Computed values

ruthenium aluminide in No. 221, F randomly substituted for Ru, 2.8 defects per 100 lattice sites, i.e. 6% of the Ru sublattice | r2SCAN on PBEsol geometries (remark: many defects may have changed form on relaxing) | approximate Ru share of the projected DOS at the Fermi level: 100 % | approximate Al share of the projected DOS at the Fermi level: 0.0 % | approximate F share of the projected DOS at the Fermi level: 0.0 %
cobalt disilicide in No. 225, Ge randomly substituted for Si, 2.9 defects per 100 lattice sites, i.e. 4% of the Si sublattice | r2SCAN on PBEsol geometries | approximate Co share of the projected DOS at the Fermi level: 78 % | approximate Si share of the projected DOS at the Fermi level: 20 % | approximate Ge share of the projected DOS at the Fermi level: 2 %
copper in No. 225, P randomly substituted for Cu, 5.8 defects per 100 lattice sites | r2SCAN on PBEsol geometries | approximate Cu share of the projected DOS at the Fermi level: 95 % | approximate P share of the projected DOS at the Fermi level: 5 %
palladium silicide in No. 189, site-exchange disorder, long-range order parameter S = 0.50, with 1 fully ordered and 0 fully disordered | r2SCAN on PBEsol geometries (remark: the lattice partly rebuilt itself on relaxing; a cell changed shape, which a film might not allow) | approximate Si share of the projected DOS at the Fermi level: 13 % | approximate Pd share of the projected DOS at the Fermi level: 87 %
pentatungsten trisilicide in No. 140, random vacancies on the W sublattice, 6.2 defects per 100 lattice sites, i.e. 10% of the W sublattice | r2SCAN on PBEsol geometries | approximate Si share of the projected DOS at the Fermi level: 4 % | approximate W share of the projected DOS at the Fermi level: 96 %
rhodium aluminide in No. 221, Cl randomly substituted for Rh, 6.1 defects per 100 lattice sites, i.e. 12% of the Rh sublattice | r2SCAN on PBEsol geometries (remark: many defects may have changed form on relaxing) | approximate Rh share of the projected DOS at the Fermi level: 90 % | approximate Al share of the projected DOS at the Fermi level: 7 % | approximate Cl share of the projected DOS at the Fermi level: 3 %
lithium aluminide in No. 227, Al randomly substituted for Li, 6.2 defects per 100 lattice sites, i.e. 12% of the Li sublattice | r2SCAN on PBEsol geometries (remark: a cell changed shape, which a film might not allow) | approximate Li share of the projected DOS at the Fermi level: 29 % | approximate Al share of the projected DOS at the Fermi level: 71 %
tungsten disilicide in No. 139, nitrogen atoms inserted at random interstitial positions, 12.2 defects per 100 lattice sites | r2SCAN on PBEsol geometries (remark: a cell changed shape, which a film might not allow) | approximate W share of the projected DOS at the Fermi level: 81 % | approximate Si share of the projected DOS at the Fermi level: 14 % | approximate N share of the projected DOS at the Fermi level: 5 %
nickel monosilicide in No. 62, random vacancies on the Si sublattice, 6.2 defects per 100 lattice sites, i.e. 12% of the Si sublattice | r2SCAN on PBEsol geometries (remark: many defects may have changed form on relaxing; a cell changed shape, which a film might not allow) | approximate Ni share of the projected DOS at the Fermi level: 86 % | approximate Si share of the projected DOS at the Fermi level: 14 %
zirconium monosilicide in No. 63, Si randomly substituted for Zr, 6.2 defects per 100 lattice sites, i.e. 12% of the Zr sublattice | r2SCAN on PBEsol geometries (remark: many defects may have changed form on relaxing; not fully relaxed) | approximate Zr share of the projected DOS at the Fermi level: 81 % | approximate Si share of the projected DOS at the Fermi level: 19 %
intermetallic Re$_2$Al in No. 139, site-exchange disorder, long-range order parameter S = -0.01, with 1 fully ordered and 0 fully disordered | r2SCAN on PBEsol geometries (remark: a cell changed shape, which a film might not allow) | approximate Al share of the projected DOS at the Fermi level: 1 % | approximate Re share of the projected DOS at the Fermi level: 99 %
TiN in Fm-3m, randomly placed N vacancies, 12.0 per 100 lattice sites, or 24% of the N sites | r2SCAN on PBEsol geometries | approximate Ti share of the projected DOS at the Fermi level: 94 % | approximate N share of the projected DOS at the Fermi level: 6 %
amorphous phase of Ir$_{35}$Al$_{65}$, melt-quench model | r2SCAN on PBEsol geometries (remark: a learned potential made the glass) | approximate Ir share of the PDOS at E$_F$: 82 % | approximate Al share of the PDOS at E$_F$: 18 %
trimolybdenum silicide in No. 223, Si randomly substituted for Mo, 3.1 defects per 100 lattice sites, i.e. 4% of the Mo sublattice | r2SCAN on PBEsol geometries | approximate Si share of the projected DOS at the Fermi level: 3 % | approximate Mo share of the projected DOS at the Fermi level: 97 %
intermetallic ScAl in No. 221, random vacancies on the Sc sublattice, 6.1 defects per 100 lattice sites, i.e. 12% of the Sc sublattice | r2SCAN on PBEsol geometries | approximate Sc share of the projected DOS at the Fermi level: 93 % | approximate Al share of the projected DOS at the Fermi level: 7 %
amorphous phase of HfN, melt-quench model | r2SCAN on PBEsol geometries (remark: a learned potential made the glass) | approximate Hf share of the PDOS at E$_F$: 85 % | approximate N share of the PDOS at E$_F$: 15 %
IrAl in Pm-3m, randomly placed Al vacancies, 6.1 per 100 lattice sites, or 12% of the Al sites | r2SCAN on PBEsol geometries | approximate Ir share of the projected DOS at the Fermi level: 97 % | approximate Al share of the projected DOS at the Fermi level: 3 %
ruthenium silicide Ru$_2$Si in No. 62, Ru randomly substituted for Si, 6.2 defects per 100 lattice sites, i.e. 19% of the Si sublattice | r2SCAN on PBEsol geometries | approximate Si share of the projected DOS at the Fermi level: 0.0 % | approximate Ru share of the projected DOS at the Fermi level: 100 %
RhSi in P213, randomly placed Rh vacancies, 6.2 per 100 lattice sites, or 12% of the Rh sites | r2SCAN on PBEsol geometries | approximate Si share of the projected DOS at the Fermi level: 16 % | approximate Rh share of the projected DOS at the Fermi level: 84 %
scandium trialuminide in No. 221, random vacancies on the Al sublattice, 12.0 defects per 100 lattice sites, i.e. 16% of the Al sublattice | r2SCAN on PBEsol geometries | approximate Sc share of the projected DOS at the Fermi level: 72 % | approximate Al share of the projected DOS at the Fermi level: 28 %
tantalum disilicide in No. 180, site-exchange disorder, long-range order parameter S = 0.50, with 1 fully ordered and 0 fully disordered | r2SCAN on PBEsol geometries (remark: the lattice partly rebuilt itself on relaxing; a cell changed shape, which a film might not allow) | approximate Ta share of the projected DOS at the Fermi level: 78 % | approximate Si share of the projected DOS at the Fermi level: 22 %
Ta2N in P-3m1, randomly placed H atoms on N sites, 12.1 per 100 lattice sites, or 36% of the N sites | r2SCAN on PBEsol geometries (remark: a cell changed shape, which a film might not allow) | approximate Ta share of the projected DOS at the Fermi level: 96 % | approximate N share of the projected DOS at the Fermi level: 4 % | approximate H share of the projected DOS at the Fermi level: 0.0 %
titanium aluminide in No. 123, random vacancies on the Ti sublattice, 5.9 defects per 100 lattice sites, i.e. 12% of the Ti sublattice | r2SCAN on PBEsol geometries (remark: a cell changed shape, which a film might not allow) | approximate Ti share of the projected DOS at the Fermi level: 97 % | approximate Al share of the projected DOS at the Fermi level: 3 %
intermetallic Ni$_2$Al$_3$ in No. 164, random vacancies on the Ni sublattice, 3.0 defects per 100 lattice sites, i.e. 8% of the Ni sublattice | r2SCAN on PBEsol geometries | approximate Al share of the projected DOS at the Fermi level: 17 % | approximate Ni share of the projected DOS at the Fermi level: 83 %